Q: What does r2SCAN+rVV10 give for Br5Hg2Rb (P21/m)?
A: The min. optical phonon freq. (Γ point) is 18 cm-1 and the highest phonon frequency at Γ with the non-analytical term correction is 253 cm-1.